DFT results

Compound	Symmetry	Method	Result
NdRh3B	Pm-3m	DFT-r2SCAN	ρ 10.18 g cm⁻³; energy relative to competing phases -47 meV atom⁻¹; N(E_F) 0.52 per eV per atom
Bi5Ac3Li	P63/mcm	r2SCAN+rVV10	ρ 9.86 g cm⁻³; cohesive energy 3.74 eV/atom; N(E_F) 0.622 per eV per atom